compound & expt. & functional & density [g cm⁻³] & energy relative to competing phases [meV/atom] & cohesive energy per atom [eV atom⁻¹] \\
\hline
spinel CuIn$_{5}$S$_{8}$ & Cu0.5In2.5S4 (alloy, spinel, Fd-3m): density = 4.85 g/cm³ (X-ray density) & DFT (r2SCAN) & 4.81 & -7 & 3.56 \\